Computed values

1. a-InGaZnO4 (cooling rate 270 K/ps), O atom (of a hydroxyl; neighbours In at 2.10 Å (which has 5 O), Zn at 2.14 Å (4 O), Zn at 2.23 Å (4 O); H at 0.975 Å; 0.97 Å from the defect) at interstitial H (charge +1; as a hydroxyl; nearest metals Zn at 2.3 Å, Zn at 2.6 Å, In at 2.7 Å, Ga at 2.7 Å and Zn at 2.7 Å), 1 eV broadening, energy scale calibrated to ZnO's measured peak: r2SCAN with a full core hole (remark: not checked against measurements; a learned potential made the glass) σ_peak of the O K-edge absorption (single peak) 1.09 Mb
2. amorphous GaZnO_x (Ga/Zn = 1/5), O atom (neighbours Ga at 1.92 Å (which has 4 O), Zn at 1.93 Å (4 O), Zn at 2.10 Å (4 O), Zn at 2.13 Å (4 O)), defect-free, quenched sample 5, 1 eV broadening, energy scale calibrated to ZnO's measured peak: r2SCAN with a full core hole (remark: not checked against measurements; a learned potential made the glass) O K-edge XAS peak cross-section (1st of 3 peaks) 1.08 Mb, O K-edge XAS peak cross-section (peak 2 of 3) 1.01 Mb, O K-edge absorption cross section at the 3rd of 3 peaks 0.51 Mb
3. In-Ga-Zn oxide (amorphous, 10:1:1 metal atomic ratio), O atom (neighbours In at 2.08 Å (which has 5 O), In at 2.09 Å (5 O), In at 2.19 Å (5 O), In at 2.39 Å (6 O)), defect-free, quenched sample 5, 1 eV broadening, energy scale calibrated to ZnO's measured peak: r2SCAN with half a core hole (remark: not checked against measurements; a learned potential made the glass) O K-edge XAS peak cross-section (1st of 3 peaks) 1.21 Mb, O K-edge XAS peak cross-section (peak 2 of 3) 1.02 Mb, O K-edge absorption cross section at the 3rd of 3 peaks 0.51 Mb
4. amorphous GaZnO_x (Ga/Zn = 1/1), O atom (neighbours Ga at 1.87 Å (which has 5 O), Zn at 1.94 Å (4 O), Ga at 2.07 Å (5 O), Zn at 2.21 Å (5 O)), defect-free, quenched sample 8, 1 eV broadening, energy scale calibrated to ZnO's measured peak: LAK with a full core hole on r2SCAN geometries (remark: not checked against measurements; a learned potential made the glass) O K-edge XAS peak cross-section (1st of 3 peaks) 1.14 Mb, O K-edge XAS peak cross-section (peak 2 of 3) 0.65 Mb, O K-edge absorption cross section at the 3rd of 3 peaks 0.74 Mb
5. amorphous In2O3, O atom (neighbours In at 2.01 Å (which has 5 O), In at 2.08 Å (5 O), In at 2.09 Å (5 O); 2.44 Å from the defect) at an O vacancy (charge +2; the missing O was bonded to 3 In; nearest metals In at 2.1 Å, In at 2.2 Å, In at 2.4 Å, In at 2.8 Å and In at 3.3 Å), 1 eV broadening, energy scale calibrated to ZnO's measured peak: LAK with a full core hole on r2SCAN geometries (remark: not checked against measurements; a learned potential made the glass) O K-edge XAS peak cross-section (1st of 3 peaks) 0.74 Mb, O K-edge XAS peak cross-section (peak 2 of 3) 0.75 Mb, O K-edge absorption cross section at the 3rd of 3 peaks 0.60 Mb
6. amorphous In-Zn oxide (In:Zn = 1:5), O atom (neighbours Zn at 1.91 Å (which has 3 O), Zn at 1.98 Å (4 O), Zn at 2.05 Å (4 O), In at 2.27 Å (5 O); 1.65 Å from the defect) at an O vacancy (charge +2; the missing O was bonded to 4 Zn; nearest metals Zn at 1.9 Å, Zn at 2.2 Å, Zn at 2.5 Å, Zn at 2.5 Å and Zn at 3.3 Å), 1 eV broadening, energy scale calibrated to ZnO's measured peak: r2SCAN with half a core hole (remark: not checked against measurements; a learned potential made the glass) O K-edge XAS peak cross-section (1st of 4 peaks) 1.19 Mb, O K-edge XAS peak cross-section (peak 2 of 4) 0.82 Mb, O K-edge absorption cross section at the 3rd of 4 peaks 0.51 Mb, σ_peak (O K-edge, peak 4 of 4) 0.52 Mb
7. amorphous In-Ga oxide (In:Ga = 3:1), O atom (neighbours Ga at 1.88 Å (which has 4 O), Ga at 1.89 Å (4 O), In at 2.23 Å (6 O)), defect-free, quenched sample 5, 1 eV broadening, energy scale calibrated to ZnO's measured peak: LAK with a full core hole on r2SCAN geometries (remark: not checked against measurements; a learned potential made the glass) O K-edge XAS peak cross-section (1st of 2 peaks) 1.29 Mb, O K-edge XAS peak cross-section (peak 2 of 2) 0.39 Mb
8. In-Ga-Zn oxide (amorphous, 1:2:1 metal atomic ratio), O atom (neighbours Ga at 1.81 Å (which has 4 O), Ga at 1.86 Å (4 O)), defect-free, quenched sample 8, 1 eV broadening, energy scale calibrated to ZnO's measured peak: r2SCAN with half a core hole (remark: not checked against measurements; a learned potential made the glass) O K-edge XAS peak cross-section (1st of 4 peaks) 0.96 Mb, O K-edge XAS peak cross-section (peak 2 of 4) 1.01 Mb, O K-edge absorption cross section at the 3rd of 4 peaks 1.11 Mb, σ_peak (O K-edge, peak 4 of 4) 0.45 Mb
9. In-Ga-Zn oxide (amorphous, 2:3:1 metal atomic ratio), O atom (neighbours Ga at 1.85 Å (which has 4 O), Zn at 1.98 Å (5 O), In at 2.07 Å (4 O)), defect-free, quenched sample 2, 1 eV broadening, energy scale calibrated to ZnO's measured peak: r2SCAN with half a core hole (remark: not checked against measurements; a learned potential made the glass) O K-edge XAS peak cross-section (1st of 3 peaks) 1.34 Mb, O K-edge XAS peak cross-section (peak 2 of 3) 1.15 Mb, O K-edge absorption cross section at the 3rd of 3 peaks 0.55 Mb
10. In-Ga-Zn oxide (amorphous, 2:2:1 metal atomic ratio), O atom (neighbours Zn at 1.96 Å (which has 4 O), Zn at 1.97 Å (4 O), In at 2.18 Å (6 O), In at 2.23 Å (5 O)), defect-free, quenched sample 5, 1 eV broadening, energy scale calibrated to ZnO's measured peak: LAK with a full core hole on r2SCAN geometries (remark: not checked against measurements; a learned potential made the glass) O K-edge XAS peak cross-section (1st of 2 peaks) 0.95 Mb, O K-edge XAS peak cross-section (peak 2 of 2) 0.89 Mb
11. amorphous GaZnO_x (Ga/Zn = 5/1), O atom (neighbours Ga at 1.84 Å (which has 4 O), Ga at 1.86 Å (4 O), Ga at 2.16 Å (5 O), Zn at 2.29 Å (5 O)), defect-free, quenched sample 2, 1 eV broadening, energy scale calibrated to ZnO's measured peak: r2SCAN with a full core hole (remark: not checked against measurements; a learned potential made the glass) O K-edge XAS peak cross-section (1st of 2 peaks) 1.24 Mb, O K-edge XAS peak cross-section (peak 2 of 2) 0.54 Mb
12. In-Ga-Zn oxide (amorphous, 1:4:1 metal atomic ratio), O atom (neighbours Zn at 1.91 Å (which has 4 O), In at 2.11 Å (5 O), In at 2.19 Å (6 O)), defect-free, quenched sample 4, 1 eV broadening, energy scale calibrated to ZnO's measured peak: r2SCAN with a full core hole (remark: not checked against measurements; a learned potential made the glass) O K-edge XAS peak cross-section (1st of 4 peaks) 1.17 Mb, O K-edge XAS peak cross-section (peak 2 of 4) 0.66 Mb, O K-edge absorption cross section at the 3rd of 4 peaks 0.59 Mb, σ_peak (O K-edge, peak 4 of 4) 0.43 Mb
13. Ga2O3 (amorphous), O atom (neighbours Ga at 1.84 Å (which has 4 O), Ga at 1.91 Å (4 O), Ga at 2.01 Å (3 O); 2.95 Å from the defect) at an O vacancy (charge 0; the missing O was bonded to 3 Ga; nearest metals Ga at 1.4 Å, Ga at 1.5 Å, Ga at 2.3 Å, Ga at 3.3 Å and Ga at 3.3 Å), 1 eV broadening, energy scale calibrated to ZnO's measured peak: r2SCAN with half a core hole (remark: not checked against measurements; a learned potential made the glass) O K-edge XAS peak cross-section (1st of 3 peaks) 1.50 Mb, O K-edge XAS peak cross-section (peak 2 of 3) 0.98 Mb, O K-edge absorption cross section at the 3rd of 3 peaks 0.92 Mb
14. amorphous In-Ga-Zn oxide (In:Ga:Zn = 1:3:6), O atom (neighbours Ga at 1.86 Å (which has 4 O), Ga at 1.89 Å (4 O), In at 2.17 Å (7 O); 3.36 Å from the defect) at an O vacancy (charge +2; the missing O was bonded to 1 Ga and 2 Zn; nearest metals Zn at 2.3 Å, Zn at 2.4 Å, Zn at 2.9 Å, Ga at 3.0 Å and Ga at 3.1 Å), 1 eV broadening, energy scale calibrated to ZnO's measured peak: r2SCAN with half a core hole (remark: not checked against measurements; a learned potential made the glass; includes a lasting rearrangement of the glass) O K-edge XAS peak cross-section (1st of 3 peaks) 1.43 Mb, O K-edge XAS peak cross-section (peak 2 of 3) 1.15 Mb, O K-edge absorption cross section at the 3rd of 3 peaks 0.46 Mb
15. amorphous In-Ga-Zn oxide (In:Ga:Zn = 2:1:2), O atom (neighbours Ga at 2.04 Å (which has 5 O), In at 2.21 Å (6 O), In at 2.27 Å (6 O), In at 2.29 Å (6 O)), defect-free, quenched sample 7, 1 eV broadening, energy scale calibrated to ZnO's measured peak: LAK with a full core hole on r2SCAN geometries (remark: not checked against measurements; a learned potential made the glass) O K-edge XAS peak cross-section (1st of 2 peaks) 0.96 Mb, O K-edge XAS peak cross-section (peak 2 of 2) 0.75 Mb
16. amorphous InZnO_x (In/Zn = 1/3), O atom (neighbours Zn at 1.95 Å (which has 4 O), Zn at 2.12 Å (4 O), In at 2.19 Å (5 O), In at 2.35 Å (6 O); 2.2 Å from the defect) at an O vacancy (charge +2; the missing O was bonded to 1 In and 4 Zn; nearest metals Zn at 2.0 Å, Zn at 2.1 Å, Zn at 2.3 Å, In at 2.4 Å and Zn at 3.0 Å), 1 eV broadening, energy scale calibrated to ZnO's measured peak: r2SCAN with a full core hole (remark: not checked against measurements; a learned potential made the glass; includes a lasting rearrangement of the glass) O K-edge XAS peak cross-section (1st of 2 peaks) 1.16 Mb, O K-edge XAS peak cross-section (peak 2 of 2) 0.82 Mb
17. In-Ga-Zn oxide (amorphous, 5:1:3 metal atomic ratio), O atom (neighbours Zn at 1.99 Å (which has 4 O), In at 2.21 Å (5 O), In at 2.26 Å (6 O), In at 2.35 Å (6 O)), defect-free, quenched sample 6, 1 eV broadening, energy scale calibrated to ZnO's measured peak: r2SCAN with half a core hole (remark: not checked against measurements; a learned potential made the glass) O K-edge XAS peak cross-section (1st of 3 peaks) 1.16 Mb, O K-edge XAS peak cross-section (peak 2 of 3) 0.91 Mb, O K-edge absorption cross section at the 3rd of 3 peaks 0.47 Mb
18. amorphous InZnO_x (In/Zn = 1/2), O atom (neighbours Zn at 1.96 Å (which has 4 O), Zn at 1.99 Å (4 O), In at 2.17 Å (6 O), Zn at 2.21 Å (5 O)), defect-free, quenched sample 1, 1 eV broadening, energy scale calibrated to ZnO's measured peak: LAK with a full core hole on r2SCAN geometries (remark: not checked against measurements; a learned potential made the glass) O K-edge XAS peak cross-section (1st of 4 peaks) 0.91 Mb, O K-edge XAS peak cross-section (peak 2 of 4) 0.82 Mb, O K-edge absorption cross section at the 3rd of 4 peaks 0.51 Mb, σ_peak (O K-edge, peak 4 of 4) 0.36 Mb
19. amorphous InGaO_x (In/Ga = 2/1), O atom (neighbours Ga at 2.00 Å (which has 5 O), In at 2.03 Å (5 O), In at 2.22 Å (6 O); 2.71 Å from the defect) at an O vacancy (charge 0; the missing O was bonded to 2 In and 1 Ga; nearest metals In at 1.7 Å, Ga at 1.9 Å, In at 2.4 Å, In at 3.4 Å and In at 3.4 Å), 1 eV broadening, energy scale calibrated to ZnO's measured peak: r2SCAN with a full core hole (remark: not checked against measurements; a learned potential made the glass; it may ionize in a larger cell) O K-edge XAS peak cross-section (1st of 3 peaks) 0.76 Mb, O K-edge XAS peak cross-section (peak 2 of 3) 0.97 Mb, O K-edge absorption cross section at the 3rd of 3 peaks 0.29 Mb
20. In-Ga-Zn oxide (amorphous, 5:1:6 metal atomic ratio), O atom (neighbours In at 2.06 Å (which has 6 O), In at 2.08 Å (5 O), In at 2.14 Å (6 O); 3.62 Å from the defect) at an O vacancy (charge 0; the missing O was bonded to 4 Zn; nearest metals Zn at 1.5 Å, Zn at 1.6 Å, Zn at 1.7 Å, Zn at 2.9 Å and Zn at 3.2 Å), 1 eV broadening, energy scale calibrated to ZnO's measured peak: r2SCAN with a full core hole (remark: not checked against measurements; a learned potential made the glass) O K-edge XAS peak cross-section (1st of 2 peaks) 1.08 Mb, O K-edge XAS peak cross-section (peak 2 of 2) 0.74 Mb
21. amorphous InGaO_x (In/Ga = 1/1), O atom (neighbours Ga at 1.90 Å (which has 4 O), In at 2.11 Å (5 O), In at 2.22 Å (6 O), Ga at 2.34 Å (6 O)), defect-free, quenched sample 6, 1 eV broadening, energy scale calibrated to ZnO's measured peak: r2SCAN with half a core hole (remark: not checked against measurements; a learned potential made the glass) O K-edge XAS peak cross-section (1st of 4 peaks) 1.04 Mb, O K-edge XAS peak cross-section (peak 2 of 4) 0.90 Mb, O K-edge absorption cross section at the 3rd of 4 peaks 0.96 Mb, σ_peak (O K-edge, peak 4 of 4) 0.50 Mb
22. amorphous Ga-Zn oxide (Ga:Zn = 1:2), O atom (neighbours Ga at 1.83 Å (which has 4 O), Ga at 1.83 Å (4 O), Ga at 2.08 Å (5 O)), defect-free, quenched sample 1, 1 eV broadening, energy scale calibrated to ZnO's measured peak: r2SCAN with half a core hole (remark: not checked against measurements; a learned potential made the glass) O K-edge XAS peak cross-section (1st of 4 peaks) 1.08 Mb, O K-edge XAS peak cross-section (peak 2 of 4) 0.85 Mb, O K-edge absorption cross section at the 3rd of 4 peaks 0.90 Mb, σ_peak (O K-edge, peak 4 of 4) 0.43 Mb
23. amorphous InZnO_x (In/Zn = 2/1), O atom (neighbours Zn at 2.01 Å (which has 4 O), In at 2.03 Å (4 O), In at 2.17 Å (6 O), In at 2.23 Å (6 O); 3.92 Å from the defect) at an O vacancy (charge +2; the missing O was bonded to 3 In and 1 Zn; nearest metals In at 2.3 Å, Zn at 2.4 Å, In at 2.7 Å, In at 2.8 Å and In at 3.0 Å), 1 eV broadening, energy scale calibrated to ZnO's measured peak: r2SCAN with a full core hole (remark: not checked against measurements; a learned potential made the glass; includes a lasting rearrangement of the glass) O K-edge XAS peak cross-section (1st of 3 peaks) 0.99 Mb, O K-edge XAS peak cross-section (peak 2 of 3) 0.84 Mb, O K-edge absorption cross section at the 3rd of 3 peaks 0.65 Mb
24. amorphous InGaO_x (In/Ga = 1/2), O atom (neighbours Ga at 1.82 Å (which has 4 O), Ga at 1.96 Å (3 O), In at 2.10 Å (5 O); 2.35 Å from the defect) at an O vacancy (charge 0; the missing O was bonded to 1 In and 2 Ga; nearest metals Ga at 1.5 Å, In at 1.9 Å, Ga at 2.4 Å, In at 3.2 Å and Ga at 3.6 Å), 1 eV broadening, energy scale calibrated to ZnO's measured peak: r2SCAN with half a core hole (remark: not checked against measurements; a learned potential made the glass) O K-edge XAS peak cross-section (1st of 3 peaks) 0.91 Mb, O K-edge XAS peak cross-section (peak 2 of 3) 1.27 Mb, O K-edge absorption cross section at the 3rd of 3 peaks 0.45 Mb
25. In-Ga-Zn oxide (amorphous, 1:1:2 metal atomic ratio), O atom (neighbours Ga at 1.97 Å (which has 4 O), Ga at 1.98 Å (4 O), Zn at 1.99 Å (4 O), In at 2.31 Å (5 O); 1.99 Å from the defect) at an O vacancy (charge +2; the missing O was bonded to 1 Ga and 3 Zn; nearest metals Zn at 1.7 Å, Zn at 2.4 Å, Ga at 2.4 Å, Zn at 3.0 Å and Ga at 3.3 Å), 1 eV broadening, energy scale calibrated to ZnO's measured peak: r2SCAN with a full core hole (remark: not checked against measurements; a learned potential made the glass; includes a lasting rearrangement of the glass) O K-edge XAS peak cross-section (1st of 4 peaks) 1.03 Mb, O K-edge XAS peak cross-section (peak 2 of 4) 0.61 Mb, O K-edge absorption cross section at the 3rd of 4 peaks 0.59 Mb, σ_peak (O K-edge, peak 4 of 4) 0.54 Mb
26. amorphous In-Ga-Zn oxide (In:Ga:Zn = 2:1:3), O atom (neighbours Ga at 1.84 Å (which has 4 O), Zn at 2.00 Å (4 O), In at 2.14 Å (6 O), In at 2.36 Å (6 O)), defect-free, quenched sample 5, 1 eV broadening, energy scale calibrated to ZnO's measured peak: r2SCAN with half a core hole (remark: not checked against measurements; a learned potential made the glass) O K-edge XAS peak cross-section (1st of 3 peaks) 1.03 Mb, O K-edge XAS peak cross-section (peak 2 of 3) 0.94 Mb, O K-edge absorption cross section at the 3rd of 3 peaks 0.87 Mb
27. In-Ga-Zn oxide (amorphous, 3:2:1 metal atomic ratio), O atom (of a hydroxyl; neighbours Zn at 2.01 Å (which has 4 O), Ga at 2.03 Å (5 O), Zn at 2.12 Å (4 O); H at 0.992 Å; 0.99 Å from the defect) at interstitial H (charge +1; as a hydroxyl; nearest metals Ga at 2.4 Å, Zn at 2.4 Å, Zn at 2.6 Å, In at 2.6 Å and In at 2.7 Å), 1 eV broadening, energy scale calibrated to ZnO's measured peak: LAK with a full core hole on r2SCAN geometries (remark: not checked against measurements; a learned potential made the glass) O K-edge XAS peak cross-section (1st of 2 peaks) 0.92 Mb, O K-edge XAS peak cross-section (peak 2 of 2) 1.35 Mb